Calculated properties

At the one-shot HSE06 on r²SCAN+rVV10 orbitals and geometries level, a free-standing (-111) film of 6 cation layers cut from monoclinic (P21/c) HfO2 (bare, doped with 2 Nd for Hf and 1 O vacancy per 44 Å² cell, dopants in the outermost cation layer) (remark: not checked against measurements) shows a solution energy (taking up hexagonal Nd2O3 and giving off monoclinic HfO2) of -0.554 eV per Nd.